Compound  Space group  Method  Mean distance from Ga to its 8 nearest neighbours [Å]
Ir6Zn3Al2Ga  Cmmm  r2SCAN  2.583
ordered Zr3Al0.5Ga0.5N  Amm2, No. 38  r2SCAN  2.881